First-principles data

When Co2 Ni6 Sc1 Ti3 (Cm) is calculated with DFT-HSE06 (remark: doubtful: it includes the strain energy of another functional's geometry), the energy of mixing from ScTi3Co8 and ScTi3Ni8 in the R3m structure is -8.448 meV/atom.

When Co6 Ni2 Sc1 Ti3 (R3m) is calculated with SevenNet-l3i5 (machine-learned potential) (remark: doubtful: the cell and its end members may not have kept one structure), the energy of mixing from ScTi3Co8 and ScTi3Ni8 in the R3m structure is 2.826 meV/atom.